1. bare alpha-Al2O3 (0001), Cl atom (bonded to Si, and to Al of the surface) of intact adsorbed SiCl4, adsorbate coverage of 0.73 per nm²: r2SCAN+rVV10 (remark: at best metastable, as a reacted form is lower) bonded Cl–Si distance 2.09 Å, distance from adsorbate Cl to the bonded surface Al atom 2.48 Å, height h above the top non-H atom of the adsorbate-free slab 2.7 Å
2. clean NiSi(010) (Pnma setting, b the shortest axis), Cl atom (bonded to Si of the surface; one of 2 alike) of reacted Cl2 (split into 2 × Cl (on Si)), adsorbate coverage of 0.89 per nm²: r2SCAN+rVV10 (remark: the thin slab distorts; the surface is metastable, as it has a lower form; other products may be lower) distance from adsorbate Cl to the bonded surface Si atom 2.09 Å, height h above the top non-H atom of the adsorbate-free slab 2.1 Å
3. Si(100)-(2×1):F with F–Si–Si–F dimers, Cl atom (in Cl2HSi; bonded to Si; one of 2 alike) of reacted SiHCl3 (split into Cl2FHSi (with F from the slab, with no bond to the surface) and Cl (on Si)), adsorbate coverage of 0.85 per nm²: r2SCAN+rVV10 (remark: other products may be lower) bonded Cl–Si distance 2.02 Å, height h above the top non-H atom of the adsorbate-free slab 2.6 Å
4. p(2×2)-O/Ir(111) (0.25 ML, fcc hollow), Cl atom (in Cl2Si; bonded to Si) of reacted SiHCl3 (split into Cl2Si (on Ir and O), H (on O) and Cl (on Ir)), adsorbate coverage of 0.98 per nm²: r2SCAN+rVV10 (remark: other products may be lower) bonded Cl–Si distance 2.04 Å, height h above the top non-H atom of the adsorbate-free slab 2.6 Å
5. SiO2(101) (α-cristobalite, 4.9 Cl nm⁻²), surface Cl atom (bonded to Si; level with the surface's top heavy atom; one of 4 alike): r2SCAN+rVV10 bonded Cl–Si distance 2.02 Å
6. clean amorphous InGaZnO4 surface, Cl atom (bonded to Si, and to Zn of the surface) of intact adsorbed SiMe3Cl, adsorbate coverage of 0.86 per nm²: r2SCAN+rVV10 (remark: one small patch, and a learned potential made the glass; at best metastable, as a reacted form is lower) bonded Cl–Si distance 2.17 Å, distance from adsorbate Cl to the bonded surface Zn atom 2.39 Å, height h above the top non-H atom of the adsorbate-free slab 0.6 Å
7. clean Ru(0001), Cl atom (in Cl2Si; bonded to Si) of reacted SiH2Cl2 (split into Cl2Si (on Ru) and 2 × H (on Ru)), adsorbate coverage of 0.99 per nm²: r2SCAN+rVV10 (remark: other products may be lower) bonded Cl–Si distance 2.05 Å, height h above the top non-H atom of the adsorbate-free slab 3.7 Å
8. clean Rh(111), Cl atom (bonded to Si, and to Rh of the surface; one of 4 alike) of intact adsorbed Si2Cl6, adsorbate coverage of 1.01 per nm²: r2SCAN+rVV10 (remark: at best metastable, as a reacted form is lower) bonded Cl–Si distance 2.07 Å, distance from adsorbate Cl to the bonded surface Rh atom 2.50 Å, height h above the top non-H atom of the adsorbate-free slab 2.5 Å